First-principles data

According to r²SCAN+rVV10, the band of the bend of OH bonded to two Hf (the lower in wavenumber of 2 such; 2 modes per cell) at the reacting site before the step O-H* + MoOCl4 → O-MoOCl3* + HCl on hydroxylated monoclinic HfO2(-111), with 2.3 terminal OH and 2.3 bridging OH per nm² (1.3 nm² cell) (remark: not checked against measurements; other bonds also changed, which the equation doesn't show) has an infrared intensity per cell for polarization perpendicular to the surface of 58 km/mol.
At the r²SCAN with semicore states level, an O atom (bonded to 3 Ga and 1 Zn at 1.92 to 2.10 Å) in amorphous Ga-Zn oxide (Ga:Zn = 1:1) (defect-free, quenched sample 3) (remark: such values missed their lab check; a learned potential made the glass) shows a C_Q (e²qQ/h) of ¹⁷O of -3.05 MHz.
At the r²SCAN+rVV10 level, a single magnesium adatom at a close-packed step of Ni(100) (remark: this method missed its lab check on metal adatoms) shows an adsorption energy at the base of the step, with respect to an isolated atom (negative means binding) of -3.066 eV.
At the r²SCAN with HSE06 band edges level, P at an interstitial site (P_{i}) in orthorhombic YF3 (remark: a lower state may be missing; the carriers may be the host's own; a charge may not be stable; the host's gap may be too narrow) shows a charge-state transition level (3−/4−) referenced to the VBM of 9.71 eV and a charge-state transition level (3−/4−) under the CBM of 0.55 eV.
According to ωB97M-V//ωB97X-D3(BJ), the gas-phase dissociative electron attachment e⁻ + As(NH2)(OtBu)2 → As(OtBu)2⁻ + NH2 (remark: not checked against measurements) has a thermochemical reaction threshold ΔE(0 K) of 2.06 eV.
At the ωB97M-V//ωB97X-D3(BJ) level, the reactant-side complex (gas-phase ligand exchange, ScBr3 + In(CH3)3 → Sc(CH3)Br2 + In(CH3)2Br) (singlet state) (remark: not checked against measurements) shows an enthalpy minus the summed enthalpies of the isolated reactants, all at 298 K of -87.5 kJ/mol.
At the rev-vdW-DF2 level, SiH3SiHSiH3 adsorbate on RuSi(110) in the CsCl structure, terminated by both Ru and Si, carrying 7.2 preadsorbed Cl per nm² (lateral cell area: 0.97 nm²) (remark: the surface itself rearranges; the layer rearranges into a higher form than its reference, and a lower one may exist; an adsorbate has partly split; an adsorbed state may be short-lived) shows a shortest Si_ads–Si_surf distance of 2.38 angstrom, a minimum adsorbate–surface Si–Ru distance of 2.40 angstrom, a minimum adsorbate–surface H–Ru distance of 1.68 angstrom, a d_max(Si-H) within the adsorbate of 1.80 angstrom and a longest Si–Si bond in the adsorbed species of 2.74 angstrom.
According to HSE06 on r²SCAN+rVV10 geometries, antipolar orthorhombic (Pbca) ZrO2 with Mg on 3.12% of cation sites, compensating vacancies on 1.56% and uncompensated vacancies on 1.56% of O sites (zero external stress, random alloy modelled by one Zr31MgO62 SQS) (remark: not checked against measurements) has a highest occupied level relative to that of the polar Pca2_1 phase, aligned at the anions of -0.08 eV and a lowest unoccupied level relative to that of the polar Pca21 phase, aligned at the anions of -0.12 eV.
According to HSE06 on r²SCAN geometries, substitutional S on the As site at the As-core vacancy-type Frank partial in cubic GaAs (F-43m) (Burgers vector b = 1/3⟨111⟩, dislocation line ∥ ⟨110⟩, stacking fault plane (111), most stable core found, defect spacing along the line 16.0 Å) (remark: the same calculation in r2SCAN missed its lab check in Si; the clean core has a lower form, which was corrected for; includes the potential of a charged line, which depends on the cell) has a defect–dislocation binding energy at EF = EV + 0.26 eV, positive for attraction of 0.85 eV and a defect–dislocation binding energy at EF = EV + 1.22 eV, positive for attraction of 1.42 eV.
At the rev-vdW-DF2 level, the splitting of CNH* into NH* + C* on Si-terminated HfSi(210) (b < c < a axis setting) (remark: this method missed its lab check; the surface itself rearranges; a much lower path may exist) shows a reaction barrier measured from the adsorbed reactant of 1.25 eV.
According to PBEsol on r²SCAN geometries, Ga at an Zr site in a-ZrB2 (mean across local environments, one per site) (remark: not checked against measurements; a learned potential made the glass; some hops differ from the host atom's; only 2 sites gave a value; sites were chosen for an easy hop of the host's atom) has an excess activation energy of vacancy-mediated hopping over Zr's own (hop barrier difference less vacancy binding) of -0.79 eV.
According to RPBE//rev-vdW-DF2, the reaction HI* → H* + I* on Al/Cu-terminated η2-CuAl(001) (axes b < c < a) (remark: the saddle is mainly another motion than the bond's breaking) has a reaction barrier measured from the adsorbed reactant of 0.05 eV and a transition-state energy referenced to the vapor-phase reactant of 0.07 eV.
At the rev-vdW-DF2 level, TaBr5 adsorbed on the Al-terminated Al3Ta(110) surface precovered with 17.2 Al atoms/nm² (lateral cell area: 1.4 nm²) shows a total net Bader charge summed over the adsorbate atoms of -1.58 e, a change in surface work function after adsorption of 0.75 eV and a harmonic ν_max of the adsorbate of 219 cm-1.
At the HSE06 ΔSCF on r²SCAN geometries level, a Pb dopant on a Ga site (PbGa) in monoclinic Ga2O3 (charge -1, on the Ga site with 6 O at 1.94 to 2.07 Å, atom: O with 2 Ga at 1.79 Å and 1 Pb at 2.28 Å, 2.3 Å from the defect) (remark: such values missed their lab check) shows an O 1s core-level shift relative to the same site in the perfect crystal of -1.31 eV and an O 1s BE shift referenced to the mean over O sites in the pristine host of -1.18 eV.
At the PBEsol on rescaled r²SCAN geometries level, mode I cleavage on (111) in cubic BN (F-43m) (cleavage between adjacent B and N planes spaced 1.56 Å apart) (remark: not checked against measurements) shows a σ_max of the rigid traction–separation curve (estimated at the r²SCAN peak position) of 98.4 GPa.
According to DD-PBE0 on HSE06 geometries, the Ge-Si pair (GeAl–SiAl) in α-Al2O3 (R-3c) (charge +1, spin 1/2, about C1 symmetry, nucleus: O with 3 Al at 1.85 to 2.00 Å and 1 Ge at 1.87 Å, 1.87 Å from the atom with the most spin) (remark: this charge is never the stable one) has an a_iso(¹⁷O) of -99.5 MHz, an electron–nuclear dipolar coupling constant T for ¹⁷O (A∥ = A_iso + 2T) of -14.9 MHz and a N↑ − N↓ in the atom's Voronoi cell of 0.084 electrons.
According to r²SCAN with HSE06 band edges, Fe at an interstitial site (Fe_{i}) in Y3Al5O12 garnet (remark: a lower state may be missing; less sure for a partly filled d or f shell; the host's gap may be too narrow) has a charge-state transition level (2+/1+) referenced to the VBM of 4.21 eV and a charge-state transition level (2+/1+) under the CBM of 2.04 eV.
According to harmonic transition-state theory on RPBE//rev-vdW-DF2, the reaction HfCp2(NH)Cl* → HfCp2NCl* + H* on Hf/N-terminated HfN(100) (remark: the barrier may be too low, as DFT didn't follow the whole path; the barrier may be far too high, as the path may not begin at the reactant's lowest pose) has a 200 °C forward rate constant, log10(k/s⁻¹) of 1.8, a 300 °C forward rate constant, log10(k/s⁻¹) of 3.8, a 400 °C forward rate constant, log10(k/s⁻¹) of 5.1 and a lg(k_rev/s⁻¹) at 300 °C, site-normalised, unit coverages of -4.6.
At the HSE06 level, an adatom of H on free-standing monolayer ZrNCl (β) (remark: depends on the cell's size; the same atoms are lower as another defect; not checked against measurements) shows a ΔHf(q = 0) vs H2 gas of 2.26 eV.
At the RPBE at r²SCAN's lattice level, the vacancy-H pair (v_{Sb}–H_{i}) in GaSb (charge 0, Cs symmetry, local vibrational mode: the highest of 3, mainly a stretch of Ga-H) shows an ω_harm (64-site cell, 1 k-point) of 1721 cm-1.
According to ωB97M-V/SMD//B3LYP-D4, the transition state in the aqueous cleavage of the Si-O bond of Si(C2H5)(CH3)2-OSiH3 (a cluster model of a silylated oxide or low-k film) by water (helped by H3PO4) (3 further explicit waters, etchant at 1 mol/L, direct path with no adduct; at this point: Si-O forms, Si-O breaks and 2 H transfers) has a Si(central)–O(leaving) Wiberg index of 0.20, an IAO partial charge of the central Si of 1.50 e, an IAO atomic charge on the departing O atom of -0.88 e and a Si-O WBO (bond being formed) of 0.43.
According to PBEsol ΔSCF on HSE06 geometries, an O atom (bonded to 1 O at 1.45 Å and 2 Zn at 2.15 to 2.17 Å; bonded to the added O; 5.4 Å into the amorphous InGaZnO4 from the interface) at interstitial O (charge 0; 5.3 Å into the amorphous InGaZnO4 from the interface) in a stack of amorphous Al2O3/amorphous InGaZnO4 heterostructure (remark: atoms' shifts narrowly missed their lab check; one small model of the interface; includes a wider rearrangement of the stack) has an O 1s binding energy shift relative to the average inside the defect-free amorphous InGaZnO4 of 1.28 eV, an initial-state contribution to the O 1s core-level shift relative to the mean line position inside defect-free amorphous InGaZnO4 of 0.94 eV and a final-state relaxation component of the oxygen 1s photoemission shift from the average line inside the amorphous InGaZnO4 before the defect is introduced of 0.34 eV.
According to PBEsol + Kubo-Greenwood, random substitution of tungsten by iodine in cubic W (Im-3m) (c = 6.0/100 per lattice site, no phonons, direction-averaged) (remark: spin-orbit coupling, which is left out, would probably raise it) has a residual electrical resistivity of 59.1 micro-ohm cm and a residual resistivity per unit defect concentration of 9.8 μΩ cm per % of sites.
According to HSE06-D3(BJ)//r²SCAN+rVV10 with a ωB97M-V cluster correction, the etch step (*O)3SiF + CF3(g) → (*O)2SiF(CF3) + *O• (CF3• breaking the Si-O back bond, from the Si side) on fluorine-covered α-cristobalite SiO2(101) at 4.9 F atoms/nm² (1.63 nm² slab model) (remark: r2SCAN+rVV10 missed its lab check on barriers; a lower path may exist; semilocal DFT tends to lower or remove radicals' barriers) has an activation barrier relative to the adsorbed reactants of 2.70 eV, a ΔE‡ measured from the separated reactants of 2.55 eV, an Ea (reverse) of 0.32 eV and an overall activation barrier ΔE‡ (largest uphill difference between any state and a subsequent one) of 2.70 eV.
According to r²SCAN, a Ga atom (bonded to 6 O; 3.65 Å from the defect) at interstitial H (charge +1; as a hydroxyl; nearest metals Zn at 2.5 Å, Zn at 2.5 Å, In at 2.7 Å, In at 2.7 Å and In at 2.7 Å) in amorphous mixed oxide of indium, gallium and zinc in the atomic proportions 1:1:2 (remark: not checked against measurements; a learned potential made the glass; includes a lasting rearrangement of the glass; without the cell's charged background, about 0.2 eV higher per unit of positive charge; with the core hole its sign may differ) has an initial-state Ga 1s core-level binding energy shift relative to the Ga average in the defect-free film of -0.29 eV and a defect-induced initial-state shift in the Ga 1s binding energy of the same atom of -0.06 eV.
At the HISS level, Mg on Al's site next to interstitial H in wurtzite AlN (P63mc) (net spin 1 μB at charge +1 and 0 μB at charge 0) (remark: this method missed its lab check) shows a charge-state transition level (1+/0) referenced to the VBM of 0.50 eV and a charge-state transition level (1+/0) under the CBM of 6.12 eV.
At the r²SCAN-D4//ωB97X-D3(BJ) level, the reactant complex of the gas-phase oxidative addition MoCp2 + N2H4 → Mo(NH2)2Cp2 (spin multiplicity 3) (remark: not checked against measurements) shows an enthalpy minus the summed enthalpies of the isolated reactants, all at 298 K of -15.6 kJ/mol.
At the PBEsol ΔSCF on r²SCAN+rVV10 geometries level, a Cl atom (bonded to 3 Ir of the surface) of the adsorbed product of the step MoCl4* → MoCl3* + Cl* (earlier: MoCl5 dissociates at its bond to Cl) on pristine iridium (111) substrate (θ = 0.98 nm⁻²) (remark: not checked against measurements; the product may have lower forms) shows a Cl 2p3/2 binding energy shift relative to Cl bonded to H in gas-phase HCl (work function of the adsorbate-free surface added) of -2.96 eV.
According to r²SCAN+rVV10, a surface Mo atom (bonded to 10 Mo, and to C of the adsorbate; level with the adsorbate-free surface's top heavy atom; one of 3 alike) beside intact adsorbed CH3 on pristine molybdenum (110) substrate (θ = 0.89 nm⁻²) has a minimum Mo–Mo bond length of 2.66 angstrom, a largest bonded Mo–Mo distance of 3.16 angstrom and a molybdenum–carbon bond distance to the adsorbate of 2.43 angstrom.
According to transition-state theory on r²SCAN+rVV10 with PBEsol's prefactor, a single Mn adatom at a B step (with a triangular microfacet) of Hf(0001) (remark: this method missed its lab check on barriers; functionals disagree on its spin; the slab's magnetism may be an artefact) has a ledge-diffusion hop rate per path along the step bottom at 25 °C of 1.1e+08 s⁻¹, a ledge-diffusion hop rate per path along the step bottom at 100 °C of 8.7e+08 s⁻¹, a ledge-diffusion hop rate per path along the step bottom at 250 °C of 9e+09 s⁻¹ and a ledge-diffusion hop rate per path along the step bottom at 400 °C of 3.3e+10 s⁻¹.
According to PBEsol on r²SCAN+rVV10 geometries, a rock-salt CaO supercell with 2 of its 16 Ca atoms replaced by Ba (one quasi-random cell, stress-free, space group Fmmm, pseudocubic axes a ≤ b ≤ c) (remark: this method missed its lab check) has an ion-clamped dielectric constant in the a direction of 3.95, a bb component of the electronic dielectric tensor of 3.95 and an ε^∞_cc of 3.95.
At the r²SCAN level, brittle cleavage along a (111) sheet of Mn solutes occupying Rh lattice sites in cubic Rh (Fm-3m) (1 Mn per 4 primitive in-plane unit cells (planar density 4.0 × 10¹⁴ cm⁻²), electrically neutral cell, fracture plane between layers initially 2.19 Å apart) (remark: not checked against measurements; r2SCAN probably overstates the clean faces' magnetism) shows an ideal work of separation to form two relaxed surfaces of 4.42 J m-2.